Simulation summary

Compound & Symmetry & System & Method & Remark & Result \\
\hline
MoSe4Te4W3 & No. 25 & -3% uniaxial strain along [001], other dimensions held & rev-vdW-DF2 & doubtful & hole effective mass m_h* harmonically averaged over directions 0.566 mₑ \\
Ge3Si13 & No. 8 & +1.6% biaxial strain in the (001) plane, other dimensions held & GFN1-xTB (tight binding) & - & hole effective mass m_h* harmonically averaged over directions 0.278 mₑ; strain-induced change in total energy 6.445 meV/atom; mean biaxial stress (tension positive) 2.747 GPa \\
Al2SSe & No. 187 & - & PBE+D3(BJ) & - & hole effective mass m_h* harmonically averaged over directions 0.513 mₑ; modulus of rigidity (Hill average) 19.75 GPa; aggregate Young's modulus Y (VRH) 49.32 GPa; elastic tensor component C11 102.3 GPa; elastic tensor component C12 27.66 GPa \\
AlB7N8 & No. 8 & at 1 GPa & r²SCAN+D3(BJ) & doubtful & hole effective mass m_h* harmonically averaged over directions 1.066 mₑ \\
HfS4Zr & - & sheet, +2% biaxial strain in its plane & PBEsol & - & hole effective mass m_h* harmonically averaged over directions 0.250 mₑ; strain-induced change in total energy 8.079 meV/atom; mean in-plane stress (σ_xx + σ_yy)/2 (negative in compression) 1.771 N/m \\
Ge2HfO6Ti & No. 38 & - & r2SCAN & - & hole effective mass m_h* harmonically averaged over directions 0.749 mₑ \\
O6Sn2TiZr & No. 160 & - & PW91 & - & hole effective mass m_h* harmonically averaged over directions 0.781 mₑ \\
Sc2O2Se & I4/mmm & - & rSCAN & - & hole effective mass m_h* harmonically averaged over directions 0.482 mₑ \\
tetragonal O3W & No. 129 & -0.5% biaxial strain in the (100) plane & PBE+SOC & doubtful & hole effective mass m_h* harmonically averaged over directions 1.675 mₑ \\
SrAg4PbO4 & C2 & - & LDA & - & hole effective mass m_h* harmonically averaged over directions 1.393 mₑ \\
Hf4CoIr3Sb4 & P-43m & -3% uniaxial strain along [111] & PBEsol & - & hole effective mass m_h* harmonically averaged over directions 0.338 mₑ; strain-induced change in total energy 12.28 meV/atom; axial stress under uniaxial loading (tensile positive) -6.586 GPa \\
β-Cl2Mg & - & - & rVV10 & - & hole effective mass m_h* harmonically averaged over directions 1.139 mₑ \\